First-principles data

Crystal & Space group & System & Method & Formation energy from the elements [eV atom⁻¹] & measured \\
\hline
Zr$_3$N$_2$S$_2$ & R-3m, rhombohedral & - & r²SCAN+D4 & -1.8 & - \\
Ni$_4$UAs$_2$ & P4$_2$/mnm, tetragonal & spin-unpolarized & r2SCAN & -0.4 & - \\
BiPbPt$_5$ & I4/mmm, tetragonal & - & LDA & -0.1 & - \\
DyGeSe3 & R-3 & - & HSE06+D3 & -1.2 & - \\
AgCdF3 & Pnma & - & r2SCAN & -1.9 & - \\
KTlI4 & I4mm & - & r²SCAN+rVV10 & -0.8 & - \\
dinickel boride & I4/mcm, tetragonal & - & r2SCAN & -0.3 & formation enthalpy -63.8 kJ/mol (tetragonal, 298 K) \\
ZnBeO2 & I-42d & - & r2SCAN & -2.3 & - \\
KPdTe & P4/nmm & - & r²SCAN+rVV10 & -0.6 & - \\
PbRbCsS$_3$ & P-1, triclinic & - & r2SCAN & -0.9 & - \\
α-oxovanadium(IV) sulfate & - & - & r²SCAN+U & -1.9 & VO(SO4) (phase not stated): formation enthalpy -1309 kJ/mol (298 K) \\
Sr4La12Ni16Sn29Sb3 & Cmm2 & - & r2SCAN & -0.7 & - \\
Ag$_5$La & P6/mmm, hexagonal & - & LDA & -0.2 & - \\
AlReGe & Cmcm, orthorhombic & - & r2SCAN & -0.2 & - \\
SrNiO3 & Pbca & - & r²SCAN+U & -1.9 & - \\
tungstia & Imm2, orthorhombic & - & r2SCAN & -2.3 & WO3 (monoclinic, P21/c): formation enthalpy -842.7 kJ/mol (298 K) \\